Calculated properties

Crystal  Space group  Case  measured  Theory  E_vac − E_CBM [eV]
(010) orthorhombic O2Sn surface  Pbca  thickness t = 14.5 Å  O2Sn (P42/mnm): electron affinity 4.8 eV  PBE+D3  6.90